First-principles data

| Compound | Symmetry | System | Theory | Result |
|---|---|---|---|---|
| Ba2LaTaO6 | P21/c | (111) surface, ending in 2 O over 2 O and O | r2SCAN | filled surface states above valence top 0.17 eV; tensile surface stress averaged over directions 0.3 N/m |
| (101)-oriented MgV2O4 surface | I4_1/a | terminated by a half layer of V, with Mg beneath | r²SCAN+U | filled surface states above valence top 0.24 eV; empty surface states below conduction bottom 0.40 eV; tensile surface stress averaged over directions -0.8 N/m |
| KAgF4 | I4/mcm | (001) surface, ending in half a plane of Ag over 2 F | r2SCAN | filled surface states above valence top 0.41 eV; tensile surface stress averaged over directions -1.1 N/m |
| calcite CaCO3 | R-3c | (10-14) surface, ending in O over CaCO | r2SCAN | filled surface states above valence top 0.36 eV; empty surface states below conduction bottom 0.11 eV; tensile surface stress averaged over directions 0.9 N/m |
| Ca4Nb2O9 | P21/c | (10-1) surface, ending in O over CaO2 | r2SCAN | filled surface states above valence top 1.31 eV; tensile surface stress averaged over directions -0.3 N/m |
| (001)-oriented chalcopyrite Ga0.5Al0.5P surface | - | terminated by a half layer of P, with GaAl beneath | r2SCAN | filled surface states above valence top 0.40 eV; empty surface states below conduction bottom 0.36 eV; tensile surface stress averaged over directions 1.4 N/m |
| (010)-oriented CaGeO3 wollastonite surface | P-1 | Ge-terminated, with CaO beneath | r2SCAN | filled surface states above valence top 0.49 eV; empty surface states below conduction bottom 0.52 eV; tensile surface stress averaged over directions 0.4 N/m |
| (112)-oriented Rb3Mn2Cl7 surface | I4/mmm | Rb-terminated, with Cl and 2 Cl beneath | r²SCAN+U+rVV10 | filled surface states above valence top 0.58 eV; empty surface states below conduction bottom 0.13 eV; tensile surface stress averaged over directions 0.1 N/m |
| rock-salt CaO | Fm-3m | (100) surface, ending in CaO over CaO | r2SCAN | filled surface states above valence top 0.14 eV; empty surface states below conduction bottom 0.57 eV; tensile surface stress averaged over directions 2.0 N/m |
| BiCoSeO6 | P-31c | (10-10) surface, ending in half a plane of Bi2O4 over CoSe | r²SCAN+U | filled surface states above valence top 0.17 eV; tensile surface stress averaged over directions 0.0 N/m |
| (01-2)-oriented Pd(AsF6)2 surface | P-1 | terminated by 2 F, with 4 F beneath | r²SCAN+rVV10 | filled surface states above valence top 0.17 eV; tensile surface stress averaged over directions 0.1 N/m |
| (111)-oriented Sr2PbO4 surface | Pbam | terminated by 2 O, with Sr beneath | r2SCAN | filled surface states above valence top 0.22 eV; tensile surface stress averaged over directions 0.1 N/m |
| (114)-oriented GdBi2O4Cl surface | P4/mmm | BiO2-terminated, with GdCl beneath | r2SCAN | filled surface states above valence top 0.40 eV; tensile surface stress averaged over directions -0.6 N/m |
| (010)-oriented RhSbP surface | P2_1/c | SbP-terminated, with Rh beneath | r2SCAN | filled surface states above valence top 0.27 eV; empty surface states below conduction bottom 0.11 eV; tensile surface stress averaged over directions 0.2 N/m |
| (113)-oriented ordered Ge0.0625Si0.9375 surface | P-1 | GeSi15-terminated, with GeSi15 beneath | r2SCAN | filled surface states above valence top 0.13 eV; empty surface states below conduction bottom 0.27 eV; tensile surface stress averaged over directions 1.6 N/m |
| (10-11)-oriented Cs3In2Br9 surface | P6_3/mmc | terminated by Br (out of CsBr), with Cs (out of CsBr) and Cs2Br6 beneath | r²SCAN+rVV10 | filled surface states above valence top 0.22 eV; tensile surface stress averaged over directions 0.0 N/m |